Q: What does SCAN give for Au₂Ge (gold germanide) (No. 225) (in the Au₂Si lattice)?
A: The calculated band gap is 0.0 eV.